First-principles data

## Mg2VO4 in P2_1/m, No. 11
r2SCAN results
remark: the magnetic order is undecided
maximum local moment m_max: 0.87 Bohr magnetons
saturation magnetization: 0.16 T
magnitude of the spin polarisation P at the Fermi energy: 100 %
lowest energy among non-FM spin configurations, referenced to FM: -1 meV per magnetic atom

## LuPtAu in P-62m, No. 189
r2SCAN results
cell volume per atom: 19.6 Å³ per atom

## Ba2NiRuTe6 in P2_12_12, No. 18
r2SCAN results
E_f: -0.97 eV atom⁻¹

## Ti2NiBe in Pmmn
r2SCAN results
net spin moment: 0.30 Bohr magnetons per atom